First-principles data

According to GGA-PBEsol, a neutral Ga<sub>Te</sub> center (site 6 of 6) in a sheet of InGa<sub>2</sub>Te<sub>3</sub> (36-site supercell, all Δμ = 0 relative to the elemental phases) has an energy of formation of 2.7 eV.

At the GGA-PBEsol level, a neutral V<sub>As</sub> center in PrFe<sub>4</sub>As<sub>12</sub> (Im-3) (34-site supercell, all Δμ = 0 relative to the elemental phases) shows an energy of formation of 3.2 eV.

At the GGA-PBEsol level, a neutral V<sub>Pd</sub> center in PdCu (R-3m) (Pd-rich case, periodic cell with 32 atoms) shows an energy of formation of 1.8 eV.

According to PET-OMat-S (machine-learned potential), a neutral V<sub>Sc</sub> center (14-fold site) in Sc<sub>4</sub>IrCu<sub>2</sub>Zn (R-3m) (32-site supercell, all Δμ = 0 relative to the elemental phases) has an energy of formation of 2.6 eV.

At the r2SCAN+D3(BJ) level, a neutral V<sub>Ca</sub> center in Ca<sub>2</sub>MgZn<sub>4</sub>Ge<sub>3</sub> (P-4m2) (30-site supercell, all Δμ = 0 relative to the elemental phases) (remark: doubtful: it includes the strain energy of another functional's geometry) shows an energy of formation of 3.1 eV.

According to GGA-PBEsol, a neutral V<sub>Ag</sub> center (site 2 of 3) in Pd<sub>3</sub>Ag<sub>2</sub>Al (C2/m) (36-site supercell, all Δμ = 0 relative to the elemental phases) has an energy of formation of 0.7 eV.

According to SG4, a neutral V<sub>Pb</sub> center (site 2 of 2) in Pb<sub>3</sub>CdSn<sub>2</sub>S<sub>6</sub> (P-1) (36-site supercell, all Δμ = 0 relative to the elemental phases) (remark: doubtful: it includes the strain energy of another functional's geometry) has an energy of formation of 1.1 eV.

At the AM05 level, a neutral V<sub>K</sub> center (9-fold site) in KAs (P2<sub>1</sub>2<sub>1</sub>2<sub>1</sub>) (K-rich case, periodic cell with 32 atoms) (remark: doubtful: it includes the strain energy of another functional's geometry) shows an energy of formation of 1.6 eV.

According to r2SCAN+SOC, a neutral Sc-on-Pd antisite in Sc4PdAu2Ga (R-3m) (32-atom cell, from the pure elements) (remark: doubtful: it includes the strain energy of another functional's geometry) has an energy of formation of 2.3 eV.

At the HSE level, a neutral Mn interstitial in Na2CdMnCl6 (R3) (30-atom cell, from the pure elements) (remark: doubtful: it includes the strain energy of another functional's geometry) shows an energy of formation of 1.4 eV.

According to GGA-PBEsol, a neutral V<sub>Cu</sub> center (site 1 of 2) in PtCu<sub>6</sub>Zn (P4/mmm) (32-site supercell, all Δμ = 0 relative to the elemental phases) has an energy of formation of 1.2 eV.

According to HSE, a neutral In-on-Sc antisite (site 2 of 4) in Sc4In3N7 (Imm2) (28-atom cell, from the pure elements) (remark: doubtful: it includes the strain energy of another functional's geometry) has an energy of formation of 4.5 eV.

According to rSCAN, a neutral V<sub>Pt</sub> center (next to 2 Al and 10 Pt) in Pt<sub>7</sub>Al (Fm-3m) (Al-rich case, periodic cell with 32 atoms) (remark: doubtful: it includes the strain energy of another functional's geometry) has an energy of formation of 0.5 eV.

According to HSE, a neutral C vacancy in Ti3CN2 (P4/nmm) (48-atom cell, from the pure elements) (remark: doubtful: it includes the strain energy of another functional's geometry) has an energy of formation of 1.2 eV.

At the r2SCAN+rVV10 level, a neutral Ni<sub>Pt</sub> center (5-fold site) in Ca<sub>2</sub>Pt<sub>3</sub>NiGe<sub>4</sub> (P-4m2) (30-site supercell, all Δμ = 0 relative to the elemental phases) shows an energy of formation of 0.7 eV.

According to r²SCAN, a neutral V<sub>Hf</sub> center (6-fold site) in Hf<sub>3</sub>Si<sub>2</sub> (P4/mbm) (Hf-rich case, periodic cell with 30 atoms) has an energy of formation of 4.1 eV.

At the rVV10 level, a neutral V<sub>Se</sub> center (site 4 of 5) in Sn<sub>4</sub>PtSe<sub>10</sub> (P-3m1) (45-site supercell, all Δμ = 0 relative to the elemental phases) shows an energy of formation of 1.8 eV.

According to GGA-PBEsol, a neutral Ni vacancy in Ni2H (P-3m1) (27-atom cell, Ni-rich) has an energy of formation of 1.2 eV.

According to HSE, a neutral H<sub>i</sub> center in Sc<sub>6</sub>InN<sub>7</sub> (R-3) (28-site supercell, all Δμ = 0 relative to the elemental phases) (remark: doubtful: it includes the strain energy of another functional's geometry) has an energy of formation of 1.7 eV.

At the GGA-PBEsol level, a neutral V<sub>Ni</sub> center (site 3 of 4) in Ni<sub>9</sub>ZnGa<sub>2</sub> (P4/mmm) (48-site supercell, all Δμ = 0 relative to the elemental phases) shows an energy of formation of 1.4 eV.

According to r²SCAN, a neutral W<sub>Mo</sub> center (14-fold site) in WMo (R3) (Mo-rich case, periodic cell with 32 atoms) has an energy of formation of -0.2 eV.

At the rev-vdW-DF2 level, a neutral V<sub>P</sub> center in Al<sub>2</sub>NP (R3m) (52-site supercell, all Δμ = 0 relative to the elemental phases) shows an energy of formation of 1.3 eV.

At the r²SCAN level, a neutral V<sub>Y</sub> center (12-fold site) in Y<sub>2</sub>Pd<sub>5</sub>Si<sub>2</sub> (P4/mmm) (36-site supercell, all Δμ = 0 relative to the elemental phases) (remark: doubtful) shows an energy of formation of 4.4 eV.

According to PET-OMat-S (machine-learned potential), a neutral V<sub>Ti</sub> center (14-fold site) in Ti<sub>6</sub>CoGa<sub>2</sub> (P-62m) (27-site supercell, all Δμ = 0 relative to the elemental phases) has an energy of formation of 2.5 eV.